With HSE, we obtain for a complex of N at the O position and a Si antisite on the Hf site (N_O–Si_Hf) in HfSiO4 (hafnium(IV) silicate) in #141 (most stable configuration of each charge state) (remark: the supercell may bias an open shell's anisotropy; it may have changed its form; a charge isn't stable at this strain; not checked against measurements) a formation energy relative to the unstrained crystal at +1.5% hydrostatic volume strain, defect charge 0 of 141 meV and a formation enthalpy change of the defect in charge state 0 with +2% equibiaxial strain in the (001) plane of 518 meV.
Calculations on a complex of C at the O position and Sr at the Hf position (C_O–Sr_Hf) in HfO2 (hafnium(IV) oxide) in #29 (most stable configuration of each charge state) with HSE (remark: a charge isn't stable at this strain; not checked against measurements) yield a formation energy relative to the unstrained crystal at +1.5% hydrostatic volume strain, defect charge 0 of -290 meV, a formation enthalpy change of the defect in charge state 0 with +2% equibiaxial strain in the (001) plane of -329 meV and a change in defect formation energy at +1% strain under uniaxial stress along [100], charge state 0 of -40 meV.